DFT results

When the reaction GeH3SiH3(g) → GeH3* + SiH3* (dissociative adsorption) at the two atoms of one dimer (bare Si and bare Si) on otherwise hydrogen-covered, 2×1-reconstructed (001) surface of silicon (cell area 2.36 nm²) is calculated with r2SCAN+rVV10, the length of the newly formed Ge–Si bond in the product is 2.37 angstrom and the length of the new Si-Si bond in the product is 2.33 Å.